Computed values

| compound | symmetry | functional | remark | top optical phonon [cm⁻¹] |
|---|---|---|---|---|
| BaMnO8S2 | R-3 | r2SCAN+U | without LO-TO splitting | 1161 |
| CsYCdSe3 (cesium yttrium cadmium selenide) | Cmcm | r2SCAN+rVV10 | without LO-TO splitting | 219 |